| Formula | Space group | Method | Shear modulus [GPa] | Young's modulus [GPa] | Poisson ratio | Density [g/cm³] | Hydrostatic bulk modulus [GPa] | Universal anisotropy index |
|---|---|---|---|---|---|---|---|---|
| Ca8 Sb6 Sr1 | R-3, No. 148 | r²SCAN+rVV10 | 16.8 | 43.2 | 0.29 | 3.67 | 30.9 | 1.8 |